Calculated properties

Sb4Sc5Se (Immm) was studied in OFR2, where its N(E) within ~0.4 eV of EF equals 0.304 states/eV per atom.
the Ru5V7(010) surface (Cmmm) (18.9 Å thick film) was studied in HISS, where its theoretical electronic band gap equals 0.00 eV.
A Sn_Ga center in CsGaS3 (P2_1/c) (1 of 8 replaced) was studied in r2SCAN+rVV10, where its energy of substitution equals 2.12 eV.
Within PBEsol+SOC, a (001)-cut slab of Al2CoNi2 (≈7-Å-thick layer with the outermost Ni substituted by Ag, indices in the ordered crystal's lattice basis) is found to have a net magnetic moment μ of 0.06 μ_B/atom.